DFT results

[r²SCAN] double perovskite La2NiRuO6: shortest nearest-neighbor distance = 1.962 Å
[GGA-PBEsol] La5Ga2 (C2/c), (001) surface, 8.7 Å film: shortest nearest-neighbor distance = 2.922 Å